We ran hybrid DFT (HSE06) on a peroxide center from intrinsic hole trapping (q = +2) in amorphous indium-gallium-zinc oxide with a metal atom ratio of 10:1:1 (on atoms within a few Å of an O site at the top of the valence band, originally bonded to Ga at 1.89 Å, In at 2.10 Å, In at 2.25 Å, In at 2.38 Å, Fermi level at the conduction band minimum, against the perfect film) (remark: a learned potential made the glass; not checked against measurements, and a related check on crystals missed; one site in one model; includes a lasting rearrangement of the glass) and found that its E<sub>form</sub>, charge state +2 is 2.37 eV.

When pseudomorphic V on bare WC(0001), ending in W is calculated with rev-vdW-DF2 (remark: the same calculation in r2SCAN+rVV10 missed its lab check on wetting; the program warned about an electronic state), the per-atom atomization energy of the first adsorbed monolayer, to free atoms and the bare substrate is 5.18 eV.

When gaseous Ge(vinyl)4 (name: tetravinylgermane) is calculated with PBE0-D3(BJ)//ωB97X-D3(BJ) (remark: not checked against measurements), the IE_v is 9.11 eV and the adiabatic ionization energy (rearranged cation) is 7.71 eV.

When conversion of the ring species cyclo[CH<sub>2</sub>CH<sub>2</sub>CH<sub>2</sub>CH<sub>2</sub>CH]* to cyclo[CH<sub>2</sub>CH<sub>2</sub>CH<sub>2</sub>CHCH]* with release of H* onto Mo(321) is calculated with rev-vdW-DF2, the stretched C-H bond length in the TS geometry (bond breaking) is 1.53 Å, the magnitude of the imaginary vibrational wavenumber at the saddle point, slab kept rigid is 809 cm^-1, the net Bader charge of the adsorbate at the transition state is -0.60 e and the zero-point vibrational energy correction to the forward reaction barrier is -0.12 eV.